With TASK, we obtain for the (100) facet of FePtCu (space group Imm2, No. 44) (t_film = 6.7 Å) a net magnetic moment μ of 1.17 μB per atom.